Simulation summary

We ran r2SCAN+rVV10 on Ccce AuSn4(010) on P42/mnm MgH2(100) and found that its shortest distance across is 1.70 Å and its interface dipole is 0.21 eV.